Calculated properties

Ga3Sb2 (space group R-3m) by DFT (PBEsol) => density of states N(E) averaged over approximately EF ± 0.2 eV 0.463 states/eV per atom
Au7V5 (space group C2/m) by PET-OMat-S (machine-learned potential) (remark: without LO-TO splitting) => maximum zone-center phonon frequency (no LO-TO splitting) 260 1/cm
BaBiCa (space group P4/nmm) by DFT (PBEsol) => elastic stiffness coefficient c33 49.60 GPa, elastic stiffness coefficient c44 3.70 GPa, isotropic Poisson ratio (VRH) 0.343, polycrystalline longitudinal sound velocity 2.628 km/s, vt (polycrystal) 1.285 km/s, Debye temperature (elastic) 128.2 K
CSiTa3 (space group Cmcm) by DFT (PBEsol) => lowest optical phonon frequency at Γ (imaginary shown as negative) 97.58 1/cm
Ge4Ni4Zr3 (space group Immm), +3% [100]/[010] shear strain by SCAN+rVV10 => density of states N(E) averaged over approximately EF ± 0.4 eV 0.403 states/eV per atom
NNi8 (space group Fm-3m), in the ferromagnetic phase by DFT (r2SCAN) => density of states N(E) averaged over approximately EF ± 0.2 eV 1.156 states/eV per atom, spin polarization near EF -50.44 %, maximum spin magnetic moment on a single atom 0.795 μB
NiPd3 (space group P4/nmm) by PET-OMat-S (machine-learned potential) => elastic stiffness coefficient c44 76.32 GPa, isotropic Poisson ratio (VRH) 0.363, polycrystalline longitudinal sound velocity 4.609 km/s, vt (polycrystal) 2.136 km/s, Debye temperature (elastic) 295.7 K
PdPbI6 (space group R-3m) by LAK => mean atomic volume 44 Å³/atom
Cu2RhTa (space group Pmmn) by DFT (r2SCAN) => density of states N(E) averaged over approximately EF ± 0.2 eV 0.474 states/eV per atom
GaNiPt2 (space group P4/mmm) by r²SCAN+SOC => net magnetic moment μ 0.2 Bohr magnetons per atom
Pt3SSe4Te (space group P3m1) by DFT (LDA) (remark: doubtful: it relaxed to a cell whose proportions differ from the given one's by over 8%) => density of states N(E) averaged over approximately EF ± 0.2 eV 0.335 states/eV per atom
Se3TeTiZr (space group Cm), under 4.5 GPa pressure by hybrid DFT (HSE06) => density of states N(E) averaged over approximately EF ± 0.2 eV 0.090 states/eV per atom